DFT results

With DFT-r2SCAN, we obtain for cubic potassium iridium oxide (KIrO3) [Pm-3m] a density of 7.78 g/cm³, an energy above competing phases of 172 meV/atom, a cohesive energy of 4.35 eV/atom and a states at Fermi level of 0.38 per eV per atom. As measured, KIrO3 (KSbO3 type, Pn-3) has a density of 6.5 g/cm³.

Calculations on HoTi2Ga4 [I4/mmm] (no spin) with DFT-r2SCAN yield a density of 7.35 g/cm³ and a states at Fermi level of 0.677 per eV per atom.

With r2SCAN+rVV10, we obtain for rhombohedral TeF6 (tellurium hexafluoride) [R-3] a density of 4.17 g/cm³, an energy above competing phases of -575 meV/atom and a cohesive energy of 3.34 eV/atom. In experiments on TeF6 (phase not stated), the density is 4.006 g/cm³ (82 K, solidified gas).

Calculations on orthorhombic gadolinium aluminum oxide (Gd3AlO6) [Cmc21] with DFT-r2SCAN yield a density of 7.25 g/cm³, an energy above competing phases of 12 meV/atom and a cohesive energy of 6.90 eV/atom.

With r2SCAN+rVV10, we obtain for Ca4N2S [Cmcm] a density of 2.79 g/cm³, an energy above competing phases of 12 meV/atom and a cohesive energy of 4.49 eV/atom.

With r2SCAN+rVV10, we obtain for monoclinic S3 Se3 Zr2 [Pm] a density of 4.78 g/cm³, an energy above competing phases of 4 meV/atom and a cohesive energy of 5.02 eV/atom.

Calculations on trigonal Ca2 F2 S1 [P-3m1] with DFT-r2SCAN yield a density of 2.89 g/cm³, an energy above competing phases of 35 meV/atom and a cohesive energy of 5.27 eV/atom.

Calculations on monoclinic zinc manganese selenide (Zn4MnSe5) [Cm] with DFT-r2SCAN yield a density of 5.09 g/cm³, an energy above competing phases of 7 meV/atom and a cohesive energy of 3.04 eV/atom. Measurements on Zn0.8Mn0.2Se (alloy, wurtzite, P63mc) find a density of 5.0685 g/cm³ (X-ray density, X-ray diffraction).

Calculations on chalcopyrite ZnGeAs2 [I-42d] with DFT-r2SCAN yield a density of 5.30 g/cm³, an energy above competing phases of -61 meV/atom and a cohesive energy of 3.00 eV/atom. Experiment gives it a density of 5.32 g/cm³ (chalcopyrite).

Calculations on triclinic iron titanium oxide (Fe6Ti4O15) [P-1] with r2SCAN+U yield a density of 4.85 g/cm³ and an energy above competing phases of 13 meV/atom.

With DFT-r2SCAN, we obtain for MnAl3 [Cmcm] a density of 3.86 g/cm³, an energy above competing phases of 70 meV/atom, a cohesive energy of 3.65 eV/atom and a states at Fermi level of 0.34 per eV per atom. Measurements on MnAl3 (phase not stated) find a density of 3.896 g/cm³ (X-ray).

Calculations on hexagonal magnesium boron nitride with DFT-r2SCAN yield a density of 2.39 g/cm³ and a cohesive energy of 4.63 eV/atom. Experiment gives Mg3BN3 (P63/mmc) a density of 2.39 g/cm³ (hexagonal, Mg3BN3(I), low-pressure phase).

Calculations on cubic intermetallic MnGa4 [Im-3m] with DFT-r2SCAN yield a density of 6.42 g/cm³, an energy above competing phases of -36 meV/atom, a cohesive energy of 3.06 eV/atom and a states at Fermi level of 0.22 per eV per atom.

With DFT-r2SCAN, we obtain for tetragonal intermetallic FeAu3 [P4/mmm] a density of 16.19 g/cm³, an energy above competing phases of 122 meV/atom, a cohesive energy of 3.61 eV/atom and a states at Fermi level of 0.61 per eV per atom.

With r2SCAN+rVV10, we obtain for orthorhombic Cl2 Cr1 F1 [Immm] a density of 3.15 g/cm³, an energy above competing phases of 20 meV/atom and a cohesive energy of 3.90 eV/atom.

With r2SCAN+rVV10, we obtain for K4NaCl5 [R-3m] a density of 2.09 g/cm³, an energy above competing phases of 13 meV/atom and a cohesive energy of 3.38 eV/atom.

With DFT-r2SCAN, we obtain for monoclinic calcium manganese carbide (Ca2Mn2C3) [C2/m] a density of 4.07 g/cm³, an energy above competing phases of 109 meV/atom, a cohesive energy of 4.87 eV/atom and a states at Fermi level of 0.34 per eV per atom.

Calculations on tetragonal zircon BiVO4 [I41/amd] with DFT-r2SCAN yield a density of 6.26 g/cm³, an energy above competing phases of -61 meV/atom and a cohesive energy of 5.17 eV/atom. Experimentally, it has a density of 6.25 g/cm³ (dreyerite, X-ray).

Calculations on tetragonal K1 La1 Na1 Nb1 O5 [P4/nmm] with DFT-r2SCAN yield a density of 4.47 g/cm³, an energy above competing phases of -23 meV/atom and a cohesive energy of 5.87 eV/atom.

Calculations on Ti3Nb2Mo [P21/m] with DFT-r2SCAN yield a density of 6.93 g/cm³, an energy above competing phases of 23 meV/atom, a cohesive energy of 5.45 eV/atom and a states at Fermi level of 1.07 per eV per atom.

Calculations on AgAu [R-3m] with DFT-r2SCAN yield a density of 14.56 g/cm³, an energy above competing phases of 20 meV/atom, a cohesive energy of 3.20 eV/atom and a states at Fermi level of 0.26 per eV per atom.

Calculations on BaAg2O2 [P-3m1] with DFT-r2SCAN yield a density of 7.41 g/cm³, an energy above competing phases of 200 meV/atom and a cohesive energy of 3.79 eV/atom.

With DFT-r2SCAN, we obtain for orthorhombic intermetallic LaMg5Hg2 [Immm] a density of 5.67 g/cm³, an energy above competing phases of 5 meV/atom, a cohesive energy of 1.98 eV/atom and a states at Fermi level of 0.38 per eV per atom.

Calculations on iron metagermanate clinopyroxene with r2SCAN+U yield a density of 5.11 g/cm³ and an energy above competing phases of 8 meV/atom.

With r2SCAN+U+rVV10, we obtain for orthorhombic FeOBr (iron oxybromide) [Pmmn] a density of 4.66 g/cm³ and an energy above competing phases of 16 meV/atom.

With DFT-r2SCAN, we obtain for famatinite (Cu3SbS4) a density of 4.73 g/cm³, an energy above competing phases of 15 meV/atom and a cohesive energy of 3.56 eV/atom. In the lab, it shows a density of 4.66 g/cm³ (famatinite).

Calculations on tetragonal B2 Ge1 Mg2 Rh5 [P4/mbm] with DFT-r2SCAN yield a density of 8.62 g/cm³, an energy above competing phases of -102 meV/atom, a cohesive energy of 5.37 eV/atom and a states at Fermi level of 0.19 per eV per atom.

With DFT-r2SCAN, we obtain for ZnAlBS4 [I-4] a density of 2.93 g/cm³, an energy above competing phases of 28 meV/atom and a cohesive energy of 4.19 eV/atom.

With DFT-r2SCAN, we obtain for hexagonal InGaO3 [P63/mmc] a density of 6.71 g/cm³, an energy above competing phases of -2 meV/atom and a cohesive energy of 4.72 eV/atom.

Calculations on triclinic potassium chloride (KCl5) [P-1] with rev-vdW-DF2 yield a density of 2.17 g/cm³ and an energy above competing phases of 33 meV/atom.

Calculations on HfV2Ga4 [I4/mmm] with DFT-r2SCAN yield a density of 8.65 g/cm³, an energy above competing phases of -41 meV/atom, a cohesive energy of 4.31 eV/atom and a states at Fermi level of 0.17 per eV per atom.

With DFT-r2SCAN, we obtain for MnCoAl2 [Fm-3m] (no spin) a density of 5.96 g/cm³, a cohesive energy of 3.94 eV/atom and a states at Fermi level of 1.647 per eV per atom.